Relaxed structures from a DFT study of Ir(CH2CHCH2)3 adsorbed on Ir(111) precovered with 5.0 CH3C per nm²

They can include metastable forms and reference structures, such as a clean host or a free molecule. Learned potentials proposed many of the starting structures, and made any amorphous part.

A slab (C25H39Ir151), relaxed in rev-vdW-DF2 with the first 100 atoms held:
215
Lattice="13.643 0 0 -6.8215 11.8152 0 0 0 32.5" pbc="T T F"
Ir 1.364 0.788 6
Ir 4.093 0.788 6
Ir 6.821 0.788 6
Ir 9.55 0.788 6
Ir 12.279 0.788 6
Ir 0 3.151 6
Ir 2.729 3.151 6
Ir 5.457 3.151 6
Ir 8.186 3.151 6
Ir 10.914 3.151 6
Ir -1.364 5.514 6
Ir 1.364 5.514 6
Ir 4.093 5.514 6
Ir 6.822 5.514 6
Ir 9.55 5.514 6
Ir -2.729 7.877 6
Ir 0 7.877 6
Ir 2.729 7.877 6
Ir 5.457 7.877 6
Ir 8.186 7.877 6
Ir -4.093 10.24 6
Ir -1.364 10.24 6
Ir 1.364 10.24 6
Ir 4.093 10.24 6
Ir 6.822 10.24 6
Ir 0 0 8.228
Ir 2.729 0 8.228
Ir 5.457 0 8.228
Ir 8.186 0 8.228
Ir 10.914 0 8.228
Ir -1.364 2.363 8.228
Ir 1.364 2.363 8.228
Ir 4.093 2.363 8.228
Ir 6.822 2.363 8.228
Ir 9.55 2.363 8.228
Ir -2.729 4.726 8.228
Ir 0 4.726 8.228
Ir 2.729 4.726 8.228
Ir 5.457 4.726 8.228
Ir 8.186 4.726 8.228
Ir -4.093 7.089 8.228
Ir -1.364 7.089 8.228
Ir 1.364 7.089 8.228
Ir 4.093 7.089 8.228
Ir 6.821 7.089 8.228
Ir -5.457 9.452 8.228
Ir -2.729 9.452 8.228
Ir 0 9.452 8.228
Ir 2.729 9.452 8.228
Ir 5.457 9.452 8.228
Ir 0 1.575 10.456
Ir 2.729 1.575 10.456
Ir 5.457 1.575 10.456
Ir 8.186 1.575 10.456
Ir 10.914 1.575 10.456
Ir -1.364 3.938 10.456
Ir 1.364 3.938 10.456
Ir 4.093 3.938 10.456
Ir 6.822 3.938 10.456
Ir 9.55 3.938 10.456
Ir -2.729 6.301 10.456
Ir 0 6.301 10.456
Ir 2.729 6.301 10.456
Ir 5.457 6.301 10.456
Ir 8.186 6.301 10.456
Ir -4.093 8.665 10.456
Ir -1.364 8.665 10.456
Ir 1.364 8.665 10.456
Ir 4.093 8.665 10.456
Ir 6.821 8.665 10.456
Ir -5.457 11.027 10.456
Ir -2.729 11.027 10.456
Ir 0 11.027 10.456
Ir 2.729 11.027 10.456
Ir 5.457 11.027 10.456
Ir 1.364 0.788 12.684
Ir 4.093 0.788 12.684
Ir 6.821 0.788 12.684
Ir 9.55 0.788 12.684
Ir 12.279 0.788 12.684
Ir 0 3.151 12.684
Ir 2.729 3.151 12.684
Ir 5.457 3.151 12.684
Ir 8.186 3.151 12.684
Ir 10.914 3.151 12.684
Ir -1.364 5.514 12.684
Ir 1.364 5.514 12.684
Ir 4.093 5.514 12.684
Ir 6.822 5.514 12.684
Ir 9.55 5.514 12.684
Ir -2.729 7.877 12.684
Ir 0 7.877 12.684
Ir 2.729 7.877 12.684
Ir 5.457 7.877 12.684
Ir 8.186 7.877 12.684
Ir -4.093 10.24 12.684
Ir -1.364 10.24 12.684
Ir 1.364 10.24 12.684
Ir 4.093 10.24 12.684
Ir 6.822 10.24 12.684
Ir 0 -0.001 14.893
Ir 8.182 0.02 14.885
Ir -1.363 2.364 14.914
Ir 1.365 2.363 14.878
Ir 4.092 2.368 14.911
Ir 6.825 2.365 14.918
Ir 9.546 2.366 14.916
Ir -2.725 4.721 14.914
Ir -0.003 4.728 14.893
Ir 2.719 4.725 14.891
Ir 5.462 4.718 14.907
Ir 8.189 4.739 14.873
Ir -1.362 7.089 14.875
Ir 1.362 7.097 14.948
Ir 4.082 7.08 14.899
Ir 6.834 7.087 14.899
Ir 9.544 7.09 14.893
Ir 0.001 9.443 14.907
Ir -5.457 9.453 14.866
Ir -2.727 9.459 14.913
Ir 2.728 9.454 14.905
Ir 5.451 9.457 14.921
Ir -4.089 11.813 14.902
Ir -1.369 11.808 14.872
Ir 4.097 11.811 14.874
Ir 0.023 1.55 17.149
Ir 8.187 1.54 17.063
Ir 1.359 3.977 17.139
Ir -2.742 6.333 17.125
Ir 2.739 6.266 17.143
Ir 8.193 6.265 17.133
Ir 5.458 6.354 17.064
Ir 4.122 8.634 17.077
Ir -4.085 8.657 17.142
Ir -1.368 8.667 17.146
Ir -5.457 11.03 17.136
Ir -2.707 11.042 17.145
Ir 2.702 11.034 17.139
Ir 2.718 1.56 17.156
Ir -1.392 3.915 17.181
Ir 4.138 3.95 17.169
Ir 0.016 6.262 17.171
Ir 6.798 8.644 17.182
Ir 1.399 8.7 17.179
Ir 0.043 11.004 17.151
Ir 5.458 11.041 17.158
Ir 5.457 1.595 17.258
Ir 10.918 1.587 17.254
Ir 6.818 3.929 17.28
Ir 9.56 3.926 17.269
C 1.366 2.391 18.405
C -1.378 7.084 18.408
C -5.436 9.456 18.407
C -1.324 11.739 18.45
C 5.399 3.181 18.544
C 10.963 3.167 18.545
C 8.195 4.793 18.517
C 4.073 11.732 18.455
H 3.83 8.401 19.212
C 2.831 6.44 19.334
C 1.668 8.677 19.308
H 3.724 5.841 19.575
C 2.893 7.898 19.605
H 1.728 9.719 19.649
H 1.905 5.952 19.663
H 0.769 8.203 19.716
C 1.363 2.42 19.898
C -1.565 7.075 19.893
C -5.347 9.52 19.895
C -1.304 11.592 19.934
C 4.061 11.596 19.94
C 5.298 3.209 20.029
C 11.049 3.177 20.03
C 8.209 4.951 19.996
H 5.886 7.189 20.094
H -2.614 7.314 20.138
H -4.399 10.002 20.191
H -1.287 10.523 20.206
H 4.025 10.532 20.233
H 1.389 1.395 20.307
H 0.459 2.929 20.272
H 2.241 2.973 20.274
H 7.318 5.504 20.332
H 9.1 5.517 20.314
H -1.322 6.083 20.311
H 8.263 8.509 20.336
H 7.462 10.111 20.309
H 4.621 0.235 20.387
H 11.79 0.229 20.381
H 6.414 0.259 20.363
H 9.999 0.283 20.372
H 4.41 2.649 20.365
H 11.947 2.635 20.367
H 5.209 4.245 20.4
H 11.102 4.208 20.415
H -0.934 7.827 20.396
H 6.186 2.75 20.497
H 10.169 2.687 20.48
H 8.22 3.971 20.505
C 5.537 7.699 20.999
H 5.707 8.781 20.988
H 0.803 6.708 21.486
Ir 3.505 7.358 21.619
H 1.308 9.136 21.951
C 1.506 6.996 22.269
C 5.498 7.018 22.26
H 5.81 5.977 22.384
C 1.804 8.361 22.54
H 2.315 4.994 22.553
C 2.378 6.034 22.887
C 4.806 7.731 23.292
H 4.935 8.816 23.371
H 2.123 8.667 23.539
H 2.652 6.156 23.939
H 4.613 7.228 24.244

A slab (C25H39Ir151), relaxed in rev-vdW-DF2 with the first 100 atoms held:
215
Lattice="13.643 0 0 -6.8215 11.8152 0 0 0 32.5" pbc="T T F"
Ir 1.364 0.788 6
Ir 4.093 0.788 6
Ir 6.821 0.788 6
Ir 9.55 0.788 6
Ir 12.279 0.788 6
Ir 0 3.151 6
Ir 2.729 3.151 6
Ir 5.457 3.151 6
Ir 8.186 3.151 6
Ir 10.914 3.151 6
Ir -1.364 5.514 6
Ir 1.364 5.514 6
Ir 4.093 5.514 6
Ir 6.822 5.514 6
Ir 9.55 5.514 6
Ir -2.729 7.877 6
Ir 0 7.877 6
Ir 2.729 7.877 6
Ir 5.457 7.877 6
Ir 8.186 7.877 6
Ir -4.093 10.24 6
Ir -1.364 10.24 6
Ir 1.364 10.24 6
Ir 4.093 10.24 6
Ir 6.822 10.24 6
Ir 0 0 8.228
Ir 2.729 0 8.228
Ir 5.457 0 8.228
Ir 8.186 0 8.228
Ir 10.914 0 8.228
Ir -1.364 2.363 8.228
Ir 1.364 2.363 8.228
Ir 4.093 2.363 8.228
Ir 6.822 2.363 8.228
Ir 9.55 2.363 8.228
Ir -2.729 4.726 8.228
Ir 0 4.726 8.228
Ir 2.729 4.726 8.228
Ir 5.457 4.726 8.228
Ir 8.186 4.726 8.228
Ir -4.093 7.089 8.228
Ir -1.364 7.089 8.228
Ir 1.364 7.089 8.228
Ir 4.093 7.089 8.228
Ir 6.821 7.089 8.228
Ir -5.457 9.452 8.228
Ir -2.729 9.452 8.228
Ir 0 9.452 8.228
Ir 2.729 9.452 8.228
Ir 5.457 9.452 8.228
Ir 0 1.575 10.456
Ir 2.729 1.575 10.456
Ir 5.457 1.575 10.456
Ir 8.186 1.575 10.456
Ir 10.914 1.575 10.456
Ir -1.364 3.938 10.456
Ir 1.364 3.938 10.456
Ir 4.093 3.938 10.456
Ir 6.822 3.938 10.456
Ir 9.55 3.938 10.456
Ir -2.729 6.301 10.456
Ir 0 6.301 10.456
Ir 2.729 6.301 10.456
Ir 5.457 6.301 10.456
Ir 8.186 6.301 10.456
Ir -4.093 8.665 10.456
Ir -1.364 8.665 10.456
Ir 1.364 8.665 10.456
Ir 4.093 8.665 10.456
Ir 6.821 8.665 10.456
Ir -5.457 11.027 10.456
Ir -2.729 11.027 10.456
Ir 0 11.027 10.456
Ir 2.729 11.027 10.456
Ir 5.457 11.027 10.456
Ir 1.364 0.788 12.684
Ir 4.093 0.788 12.684
Ir 6.821 0.788 12.684
Ir 9.55 0.788 12.684
Ir 12.279 0.788 12.684
Ir 0 3.151 12.684
Ir 2.729 3.151 12.684
Ir 5.457 3.151 12.684
Ir 8.186 3.151 12.684
Ir 10.914 3.151 12.684
Ir -1.364 5.514 12.684
Ir 1.364 5.514 12.684
Ir 4.093 5.514 12.684
Ir 6.822 5.514 12.684
Ir 9.55 5.514 12.684
Ir -2.729 7.877 12.684
Ir 0 7.877 12.684
Ir 2.729 7.877 12.684
Ir 5.457 7.877 12.684
Ir 8.186 7.877 12.684
Ir -4.093 10.24 12.684
Ir -1.364 10.24 12.684
Ir 1.364 10.24 12.684
Ir 4.093 10.24 12.684
Ir 6.822 10.24 12.684
Ir 8.182 0.017 14.889
Ir -1.364 2.364 14.914
Ir 1.364 2.36 14.875
Ir 4.091 2.368 14.91
Ir 6.825 2.366 14.918
Ir 9.546 2.368 14.919
Ir 0.005 4.725 14.877
Ir 2.722 4.723 14.892
Ir 5.463 4.718 14.908
Ir 8.19 4.742 14.878
Ir 10.909 4.712 14.896
Ir -1.365 7.093 14.9
Ir 1.369 7.096 14.935
Ir 4.084 7.084 14.897
Ir 6.835 7.086 14.894
Ir 9.549 7.083 14.921
Ir -2.726 9.461 14.925
Ir 0.002 9.462 14.883
Ir 2.724 9.452 14.909
Ir 5.452 9.456 14.922
Ir 8.181 9.454 14.867
Ir -6.819 11.813 14.899
Ir -4.092 11.811 14.894
Ir -1.371 11.808 14.877
Ir 4.098 11.81 14.876
Ir 8.187 1.54 17.065
Ir 0.017 1.556 17.149
Ir 1.355 3.971 17.137
Ir 0.008 6.242 17.071
Ir 2.738 6.268 17.138
Ir 8.157 6.253 17.139
Ir 5.448 6.364 17.067
Ir 4.106 8.636 17.075
Ir -5.452 11.01 17.131
Ir 0.035 11.005 17.14
Ir 2.694 11.023 17.144
Ir 2.713 1.556 17.153
Ir -1.402 3.966 17.17
Ir 4.134 3.952 17.168
Ir -2.699 6.349 17.176
Ir -1.356 8.634 17.171
Ir 6.806 8.648 17.173
Ir 1.341 8.677 17.163
Ir 5.449 11.041 17.156
Ir -2.71 11.077 17.155
Ir 5.46 1.601 17.255
Ir 10.92 1.597 17.254
Ir 6.816 3.925 17.279
Ir 9.557 3.936 17.267
Ir -4.076 8.654 17.257
C 1.367 2.387 18.403
C 5.393 3.185 18.543
C 10.97 3.185 18.536
C 8.187 4.788 18.521
C -2.668 7.869 18.509
C 8.14 9.484 18.455
C 4.064 11.74 18.452
C -1.314 11.753 18.451
C 2.718 6.393 19.338
H 3.646 8.379 19.286
C 1.484 8.598 19.312
H 3.623 5.816 19.589
H 1.798 5.864 19.613
C 2.719 7.845 19.635
H 0.572 8.102 19.675
H 1.509 9.638 19.667
C 1.371 2.418 19.897
C 8.08 9.599 19.94
C -1.258 11.626 19.936
C 4.041 11.608 19.938
C 5.286 3.214 20.027
C 11.082 3.222 20.02
C 8.189 4.923 20.003
C -2.58 7.813 19.995
H 5.703 7.18 20.219
H 7.182 10.165 20.24
H 3.98 10.546 20.232
H -1.164 10.566 20.223
H 6.439 0.35 20.338
H 1.391 1.394 20.307
H 0.472 2.934 20.274
H 2.254 2.965 20.268
H 9.096 5.449 20.341
H 7.313 5.502 20.339
H -1.685 7.249 20.307
H -4.674 10.133 20.317
H 4.652 0.222 20.404
H 11.774 0.225 20.385
H 9.985 0.313 20.361
H 4.397 2.652 20.36
H 11.969 2.659 20.351
H 5.193 4.25 20.395
H 11.181 4.261 20.377
H -3.467 7.317 20.425
H 8.039 8.604 20.415
H -2.521 8.826 20.427
H 6.172 2.759 20.502
H 10.197 2.77 20.498
H 8.164 3.936 20.495
C 5.312 7.632 21.139
H 5.481 8.711 21.21
H 0.551 6.646 21.355
Ir 3.255 7.235 21.65
H 1.078 9.03 21.984
C 1.224 6.873 22.185
C 5.226 6.866 22.349
H 1.98 4.841 22.388
H 5.54 5.821 22.414
C 1.532 8.214 22.55
C 2.046 5.858 22.785
C 4.488 7.503 23.399
H 1.803 8.455 23.581
H 4.604 8.581 23.555
H 2.278 5.916 23.852
H 4.263 6.935 24.305

A slab (C25H39Ir151), relaxed in rev-vdW-DF2 with the first 100 atoms held:
215
Lattice="13.643 0 0 -6.8215 11.8152 0 0 0 32.5" pbc="T T F"
Ir 1.364 0.788 6
Ir 4.093 0.788 6
Ir 6.821 0.788 6
Ir 9.55 0.788 6
Ir 12.279 0.788 6
Ir 0 3.151 6
Ir 2.729 3.151 6
Ir 5.457 3.151 6
Ir 8.186 3.151 6
Ir 10.914 3.151 6
Ir -1.364 5.514 6
Ir 1.364 5.514 6
Ir 4.093 5.514 6
Ir 6.822 5.514 6
Ir 9.55 5.514 6
Ir -2.729 7.877 6
Ir 0 7.877 6
Ir 2.729 7.877 6
Ir 5.457 7.877 6
Ir 8.186 7.877 6
Ir -4.093 10.24 6
Ir -1.364 10.24 6
Ir 1.364 10.24 6
Ir 4.093 10.24 6
Ir 6.822 10.24 6
Ir 0 0 8.228
Ir 2.729 0 8.228
Ir 5.457 0 8.228
Ir 8.186 0 8.228
Ir 10.914 0 8.228
Ir -1.364 2.363 8.228
Ir 1.364 2.363 8.228
Ir 4.093 2.363 8.228
Ir 6.822 2.363 8.228
Ir 9.55 2.363 8.228
Ir -2.729 4.726 8.228
Ir 0 4.726 8.228
Ir 2.729 4.726 8.228
Ir 5.457 4.726 8.228
Ir 8.186 4.726 8.228
Ir -4.093 7.089 8.228
Ir -1.364 7.089 8.228
Ir 1.364 7.089 8.228
Ir 4.093 7.089 8.228
Ir 6.821 7.089 8.228
Ir -5.457 9.452 8.228
Ir -2.729 9.452 8.228
Ir 0 9.452 8.228
Ir 2.729 9.452 8.228
Ir 5.457 9.452 8.228
Ir 0 1.575 10.456
Ir 2.729 1.575 10.456
Ir 5.457 1.575 10.456
Ir 8.186 1.575 10.456
Ir 10.914 1.575 10.456
Ir -1.364 3.938 10.456
Ir 1.364 3.938 10.456
Ir 4.093 3.938 10.456
Ir 6.822 3.938 10.456
Ir 9.55 3.938 10.456
Ir -2.729 6.301 10.456
Ir 0 6.301 10.456
Ir 2.729 6.301 10.456
Ir 5.457 6.301 10.456
Ir 8.186 6.301 10.456
Ir -4.093 8.665 10.456
Ir -1.364 8.665 10.456
Ir 1.364 8.665 10.456
Ir 4.093 8.665 10.456
Ir 6.821 8.665 10.456
Ir -5.457 11.027 10.456
Ir -2.729 11.027 10.456
Ir 0 11.027 10.456
Ir 2.729 11.027 10.456
Ir 5.457 11.027 10.456
Ir 1.364 0.788 12.684
Ir 4.093 0.788 12.684
Ir 6.821 0.788 12.684
Ir 9.55 0.788 12.684
Ir 12.279 0.788 12.684
Ir 0 3.151 12.684
Ir 2.729 3.151 12.684
Ir 5.457 3.151 12.684
Ir 8.186 3.151 12.684
Ir 10.914 3.151 12.684
Ir -1.364 5.514 12.684
Ir 1.364 5.514 12.684
Ir 4.093 5.514 12.684
Ir 6.822 5.514 12.684
Ir 9.55 5.514 12.684
Ir -2.729 7.877 12.684
Ir 0 7.877 12.684
Ir 2.729 7.877 12.684
Ir 5.457 7.877 12.684
Ir 8.186 7.877 12.684
Ir -4.093 10.24 12.684
Ir -1.364 10.24 12.684
Ir 1.364 10.24 12.684
Ir 4.093 10.24 12.684
Ir 6.822 10.24 12.684
Ir -0.004 0.006 14.939
Ir 8.18 0.001 14.918
Ir -1.364 2.366 14.909
Ir 1.364 2.375 14.901
Ir 4.101 2.361 14.909
Ir 6.819 2.359 14.916
Ir 9.531 2.358 14.887
Ir -0.003 4.717 14.934
Ir 2.729 4.733 14.891
Ir 5.452 4.726 14.909
Ir 8.188 4.736 14.876
Ir 10.907 4.719 14.883
Ir -1.368 7.088 14.899
Ir 1.368 7.083 14.875
Ir 4.096 7.092 14.874
Ir 6.825 7.092 14.894
Ir 9.544 7.083 14.925
Ir 2.729 9.45 14.91
Ir -2.725 9.459 14.922
Ir 0.009 9.463 14.892
Ir 5.462 9.455 14.901
Ir 8.181 9.457 14.869
Ir -4.085 11.806 14.897
Ir -1.377 11.804 14.879
Ir 4.101 11.814 14.876
Ir 2.675 1.549 17.069
Ir 0.031 1.583 17.098
Ir 8.214 1.592 17.062
Ir 10.893 1.607 17.132
Ir 9.581 3.921 17.137
Ir 1.403 3.95 17.134
Ir 0.053 6.323 17.068
Ir 2.697 6.293 17.135
Ir 4.119 8.659 17.15
Ir 6.838 8.668 17.13
Ir -2.699 11.075 17.149
Ir 4.103 3.895 17.17
Ir -1.4 3.954 17.156
Ir -2.698 6.308 17.171
Ir 5.466 6.324 17.152
Ir 8.15 6.261 17.154
Ir -1.391 8.613 17.173
Ir 1.321 8.677 17.163
Ir -5.448 11.042 17.185
Ir 2.708 11.007 17.242
Ir 5.434 11.03 17.171
Ir 5.47 1.584 17.28
Ir 6.799 3.923 17.255
Ir -4.074 8.652 17.256
Ir 0.01 11.017 17.256
C 10.937 0.071 18.449
C 4.073 7.073 18.403
C 5.396 3.186 18.546
C 8.261 4.715 18.451
C -2.687 7.825 18.508
C 8.137 9.46 18.46
C 1.364 10.164 18.529
C -1.396 11.778 18.52
H 0.038 2.046 19.105
C -1.269 3.803 19.3
C 1.237 3.91 19.292
C 0.009 3.104 19.568
H 2.207 3.479 19.607
H 1.139 4.958 19.602
H 11.491 3.261 19.661
H -1.262 4.826 19.705
C 10.965 0.2 19.935
C 8.401 4.729 19.936
C 4.05 7.048 19.896
C 8.011 9.409 19.944
C 5.318 3.264 20.03
C -2.584 7.774 19.994
C 1.401 10.023 20.01
C -1.445 11.702 20.004
H 2.474 0.992 20.055
H 11.744 0.914 20.247
H 9.368 5.174 20.222
H 9.998 0.586 20.301
H 8.369 3.702 20.338
H 4.023 6.008 20.263
H -1.647 7.274 20.295
H 4.946 7.545 20.308
H 3.152 7.562 20.278
H 8.038 8.36 20.287
H 2.345 9.548 20.322
H 7.052 9.849 20.264
H -1.451 10.651 20.335
H 0.114 0.368 20.398
H 4.473 0.375 20.392
H 4.372 2.833 20.401
H 5.37 4.314 20.362
H 7.591 5.315 20.404
H -3.431 7.219 20.431
H -2.59 8.789 20.425
H 0.566 9.395 20.362
H -4.814 9.963 20.434
H 4.338 11.042 20.419
H 6.254 0.382 20.452
H 6.153 2.719 20.503
H 1.336 11.003 20.511
C 2.066 1.06 21.072
C 0.708 0.715 21.247
Ir 0.796 2.808 21.519
H 0.716 5.518 21.763
H 2.782 0.973 21.893
C 0.125 4.74 22.26
H -0.945 4.949 22.313
C 0.111 1.087 22.511
H 12.671 0.976 22.623
H 2.814 4.234 22.692
C 2.087 3.574 23.174
C 0.728 3.968 23.304
H 0.676 0.912 23.435
H 2.505 2.871 23.898
H 0.108 3.537 24.094

A slab (C25H39Ir151), relaxed in rev-vdW-DF2 with the first 100 atoms held:
215
Lattice="13.643 0 0 -6.8215 11.8152 0 0 0 32.5" pbc="T T F"
Ir 1.364 0.788 6
Ir 4.093 0.788 6
Ir 6.821 0.788 6
Ir 9.55 0.788 6
Ir 12.279 0.788 6
Ir 0 3.151 6
Ir 2.729 3.151 6
Ir 5.457 3.151 6
Ir 8.186 3.151 6
Ir 10.914 3.151 6
Ir -1.364 5.514 6
Ir 1.364 5.514 6
Ir 4.093 5.514 6
Ir 6.822 5.514 6
Ir 9.55 5.514 6
Ir -2.729 7.877 6
Ir 0 7.877 6
Ir 2.729 7.877 6
Ir 5.457 7.877 6
Ir 8.186 7.877 6
Ir -4.093 10.24 6
Ir -1.364 10.24 6
Ir 1.364 10.24 6
Ir 4.093 10.24 6
Ir 6.822 10.24 6
Ir 0 0 8.228
Ir 2.729 0 8.228
Ir 5.457 0 8.228
Ir 8.186 0 8.228
Ir 10.914 0 8.228
Ir -1.364 2.363 8.228
Ir 1.364 2.363 8.228
Ir 4.093 2.363 8.228
Ir 6.822 2.363 8.228
Ir 9.55 2.363 8.228
Ir -2.729 4.726 8.228
Ir 0 4.726 8.228
Ir 2.729 4.726 8.228
Ir 5.457 4.726 8.228
Ir 8.186 4.726 8.228
Ir -4.093 7.089 8.228
Ir -1.364 7.089 8.228
Ir 1.364 7.089 8.228
Ir 4.093 7.089 8.228
Ir 6.821 7.089 8.228
Ir -5.457 9.452 8.228
Ir -2.729 9.452 8.228
Ir 0 9.452 8.228
Ir 2.729 9.452 8.228
Ir 5.457 9.452 8.228
Ir 0 1.575 10.456
Ir 2.729 1.575 10.456
Ir 5.457 1.575 10.456
Ir 8.186 1.575 10.456
Ir 10.914 1.575 10.456
Ir -1.364 3.938 10.456
Ir 1.364 3.938 10.456
Ir 4.093 3.938 10.456
Ir 6.822 3.938 10.456
Ir 9.55 3.938 10.456
Ir -2.729 6.301 10.456
Ir 0 6.301 10.456
Ir 2.729 6.301 10.456
Ir 5.457 6.301 10.456
Ir 8.186 6.301 10.456
Ir -4.093 8.665 10.456
Ir -1.364 8.665 10.456
Ir 1.364 8.665 10.456
Ir 4.093 8.665 10.456
Ir 6.821 8.665 10.456
Ir -5.457 11.027 10.456
Ir -2.729 11.027 10.456
Ir 0 11.027 10.456
Ir 2.729 11.027 10.456
Ir 5.457 11.027 10.456
Ir 1.364 0.788 12.684
Ir 4.093 0.788 12.684
Ir 6.821 0.788 12.684
Ir 9.55 0.788 12.684
Ir 12.279 0.788 12.684
Ir 0 3.151 12.684
Ir 2.729 3.151 12.684
Ir 5.457 3.151 12.684
Ir 8.186 3.151 12.684
Ir 10.914 3.151 12.684
Ir -1.364 5.514 12.684
Ir 1.364 5.514 12.684
Ir 4.093 5.514 12.684
Ir 6.822 5.514 12.684
Ir 9.55 5.514 12.684
Ir -2.729 7.877 12.684
Ir 0 7.877 12.684
Ir 2.729 7.877 12.684
Ir 5.457 7.877 12.684
Ir 8.186 7.877 12.684
Ir -4.093 10.24 12.684
Ir -1.364 10.24 12.684
Ir 1.364 10.24 12.684
Ir 4.093 10.24 12.684
Ir 6.822 10.24 12.684
Ir 2.737 -0.001 14.909
Ir 10.911 0.001 14.881
Ir 13.632 0.017 14.876
Ir -1.35 2.358 14.909
Ir 1.358 2.372 14.895
Ir 4.096 2.362 14.883
Ir 6.815 2.369 14.913
Ir 9.547 2.358 14.909
Ir -2.726 4.742 14.888
Ir -0.003 4.73 14.877
Ir 2.733 4.729 14.911
Ir 5.445 4.721 14.881
Ir 8.194 4.729 14.911
Ir -1.365 7.087 14.904
Ir 1.363 7.086 14.906
Ir 4.09 7.087 14.875
Ir 6.82 7.104 14.903
Ir 9.552 7.081 14.879
Ir 5.452 9.447 14.899
Ir -5.452 9.451 14.906
Ir -2.724 9.451 14.918
Ir -0.002 9.453 14.879
Ir 2.728 9.455 14.903
Ir -1.367 11.812 14.884
Ir 1.369 11.806 14.88
Ir 0.045 1.538 17.066
Ir 4.105 3.939 17.138
Ir -2.739 6.304 17.143
Ir -0.004 6.31 17.142
Ir 6.79 8.673 17.073
Ir 2.725 11.03 17.12
Ir 0.002 11.09 17.148
Ir 5.46 1.527 17.17
Ir 2.684 1.597 17.169
Ir 8.148 1.579 17.182
Ir 10.951 1.596 17.181
Ir -1.423 3.919 17.167
Ir 1.369 3.933 17.156
Ir 9.577 3.884 17.186
Ir 6.848 3.97 17.192
Ir 2.729 6.296 17.152
Ir 5.523 6.251 17.163
Ir 8.163 6.326 17.175
Ir -1.332 8.65 17.156
Ir -4.084 8.678 17.249
Ir 1.387 8.662 17.152
Ir 4.091 8.666 17.152
Ir -5.473 11.03 17.194
Ir -2.753 11.008 17.176
Ir 5.516 10.983 17.165
C 4.092 2.355 18.407
C -0.012 4.722 18.398
C 4.13 7.069 18.399
C 0.027 9.481 18.401
C 4.113 11.793 18.384
C 8.184 3.148 18.471
C 9.549 7.032 18.46
C -4.103 10.293 18.495
C 4.086 2.396 19.9
C 0.017 4.764 19.889
C 9.588 6.924 19.946
C 4.13 7.072 19.892
C 0.053 9.495 19.894
C 4.027 11.714 19.869
C 8.184 3.13 19.963
C -4.096 10.371 19.981
H 10.001 0.504 20.234
H 0.878 5.363 20.234
H 9.649 5.865 20.247
H 3.866 10.668 20.185
H 4.179 1.379 20.317
H 7.365 2.494 20.341
H 9.139 2.732 20.346
H 3.148 2.845 20.269
H 4.932 3.001 20.269
H 0.112 3.748 20.303
H -0.909 5.218 20.281
H 4.119 6.038 20.279
H -3.171 7.447 20.349
H 3.239 7.6 20.273
H 5.032 7.579 20.277
H 0.026 8.464 20.288
H -0.814 10.049 20.291
H 0.972 9.988 20.256
H -4.146 11.422 20.31
H 11.769 0.258 20.352
H 8.044 4.148 20.364
H 8.682 7.364 20.396
H -4.965 9.836 20.395
H -3.179 9.918 20.396
H 6.049 9.99 21.101
H -1.112 2.058 21.251
H 0.864 0.568 21.419
C 6.428 10.124 22.117
C -0.654 1.897 22.23
H 7.517 10.089 22.212
C 0.507 1.08 22.317
H 2.921 11.719 22.677
H -0.773 2.727 22.934
H 4.632 9.315 23.051
C 5.642 9.696 23.222
Ir 12.59 0.028 23.371
H 10.673 2.049 23.499
H 1.836 0.005 23.646
C 1.03 0.742 23.596
C 3.556 11.709 23.565
C 10.871 1.134 24.061
H 3.344 10.901 24.272
H 1.035 1.482 24.399
C 6.081 9.994 24.541
H 7.143 9.946 24.79
C 11.82 1.147 25.119
H 12.286 2.1 25.382
H 5.404 9.78 25.372
H 11.739 0.433 25.94
